Formula & Case & Theory & Remark & Result \\
\hline
WSSe & sheet & DFT-r2SCAN & - & calculated E_gap 1.9 eV \\
Sn3CdO4 & ultrathin sheet & DFT-PBEsol & doubtful & conduction band minimum below the vacuum level 3.6 eV \\